Computed values

reaction Cu(CH3N(CH3)CH2C(CH3)O)(dmap)* → Cu(dmap)* + CH3N(CH3)CH2C(CH3)O* on Al-terminated θ-CuAl2(001), dmap: 1-dimethylamino-2-propoxide
functional: optB88-vdW//rev-vdW-DF2
remark: this method puts whole depositions too far uphill; a bond is so stretched that an adsorbate may be little more than its pieces
reaction energy (each species adsorbed separately): -0.86 eV

surface reaction H2O* + I* → HI* + OH* on the Si-terminated Mo3Si(110) surface
functional: rev-vdW-DF2
remark: not checked against measurements
reaction energy (each species adsorbed separately): 0.70 eV